Calculations on monoclinic SbScSeSTe in Cm, #8 with rVV10 yield an electron effective mass of 0.91 m_e.
Calculations on monoclinic BaSrMgP2 in Cm, #8 with GGA-PBEsol yield an electron effective mass of 0.40 m_e.
Calculations on SrScAgTe3 in Cmcm with HSE yield an electron effective mass of 0.57 m_e.
Calculations on monoclinic K2Li2HfSe4 in C2/m, #12 with rev-vdW-DF2 (remark: doubtful) yield an electron effective mass of 0.43 m_e.
With GGA-PBEsol, we obtain for KNaZn2P2 in P-3m1 an electron effective mass of 0.14 m_e.
With r²SCAN+D3(BJ), we obtain for trigonal LuTiSbO6 in P312, #149 an electron effective mass of 1.01 m_e.
Calculations on tetragonal RbNaMgCl4 in I4mm, #107 with optB88-vdW yield an electron effective mass of 0.41 m_e.
With GGA-PBEsol, we obtain for rhombohedral Mg2Cd5Se2Te5 in R3m, #160 an electron effective mass of 0.08 m_e.
Calculations on monoclinic ordered CaAl2Se0.5S3.5 in Pm, #6 with GGA-PBEsol (remark: doubtful) yield an electron effective mass of 0.53 m_e.
With GGA-PBEsol, we obtain for tetragonal silver lanthanum molybdate (LaAgMo2O8) in I-4, #82 an electron effective mass of 1.56 m_e.
Calculations on orthorhombic K2TeS2 in Cmc21, #36 with HISS yield an electron effective mass of 0.46 m_e.
With sX-LDA, we obtain for monoclinic InB3N4 in Pm, #6 an electron effective mass of 0.39 m_e.